Relaxed structures from a DFT study of the recoil ejection of Al from the surface of initially bare Al(111), then modified (added O: 7.3 per nm²)

They can include metastable forms, forms that only their symmetry keeps from distorting, and reference structures, such as a clean host or a free molecule. Many lattices were held, and may come from another functional. Learned potentials proposed many of the starting structures, and made any amorphous part.

A slab (60 Al and 6 O atoms), relaxed in r2SCAN with the first 24 atoms held:
66
Lattice="9.7696 0 0 -4.8848 8.4608 0 0 0 24.1" pbc="T T F"
Al 3.256 0 2
Al 8.141 0 2
Al 0.814 1.41 2
Al 5.699 1.41 2
Al -1.628 2.82 2
Al 3.256 2.82 2
Al 0.814 4.23 2
Al 5.699 4.23 2
Al -1.628 5.641 2
Al 3.256 5.641 2
Al -4.071 7.051 2
Al 0.814 7.051 2
Al 1.628 0 4.303
Al 6.513 0 4.303
Al -0.814 1.41 4.303
Al 4.071 1.41 4.303
Al 1.628 2.82 4.303
Al 6.513 2.82 4.303
Al -0.814 4.23 4.303
Al 4.071 4.23 4.303
Al -3.256 5.641 4.303
Al 1.628 5.641 4.303
Al -0.814 7.051 4.303
Al 4.071 7.051 4.303
Al -0.011 5.636 6.65
Al 2.436 1.396 6.681
Al 7.317 1.4 6.689
Al -0.019 2.801 6.689
Al 4.881 2.8 6.67
Al 2.433 4.213 6.652
Al 7.315 4.21 6.679
Al 4.885 5.622 6.666
Al -2.448 7.048 6.669
Al 2.435 7.045 6.672
Al -0.017 8.457 6.686
Al 4.868 8.454 6.673
Al 3.219 0.002 9.032
Al 3.217 2.828 9.026
Al 0.779 4.23 9.035
Al 5.695 4.21 9.04
Al -1.614 5.616 9.012
Al 3.243 5.635 8.98
Al 0.8 7.03 8.987
Al -4.059 7.051 8.988
Al 0.787 1.397 9.054
Al 5.659 1.402 9.059
Al 8.112 2.798 9.09
Al 3.246 8.436 9.052
Al 4.042 4.28 11.324
Al -3.199 5.646 11.277
Al -0.732 7.073 11.317
Al 1.605 8.386 11.326
Al 4.058 1.346 11.424
Al 1.642 2.919 11.425
Al 1.705 5.697 11.383
Al 4.119 6.944 11.351
Al 8.954 1.368 11.539
Al -0.729 4.372 11.51
Al -3.178 8.334 11.492
Al 6.489 2.815 11.55
O 2.397 1.428 12.143
O 7.286 1.338 12.195
O -0.011 2.837 12.167
O 4.813 2.835 12.172
O -2.42 4.253 12.179
O 4.904 8.384 12.173
